Computed values

formula	symmetry	functional	remark	energy of formation [eV per atom]
Na2Cd2GeSn	P-6m2	SevenNet-l3i5 (machine-learned potential)	-	-0.12
IrCo4Al2	R3m	MACE-MPA-0 (machine-learned potential)	-	-0.10
Sc3C2	P-3m1	RPA@r2SCAN	-	-0.56
Ti3Mo5	Cmmm	DFT (r2SCAN)	doubtful: it includes the strain energy of another functional's geometry	-0.06
Cd5ZnS2Te4	Cm	PET-OMat-S (machine-learned potential)	-	-0.51
MoFe3	Pmmn	SevenNet-0 (machine-learned potential)	-	-0.03
BaSrMgH6	P3m1	LAK	-	-0.55
Ta4Fe2NiPtSn4	I-4	hybrid DFT (HSE06)	-	-0.14
Sc2SSe2	R3m	SevenNet-l3i5+D3(BJ) (machine-learned potential)	-	-1.78
Hf6SnBi2	P-62m	r2SCAN+SOC	-	-0.19
MnPt2	Pnma	SevenNet-l3i5 (machine-learned potential)	-	-0.34
Pd3Co4Ru	Cm	PET-OMat-S (machine-learned potential)	-	0.12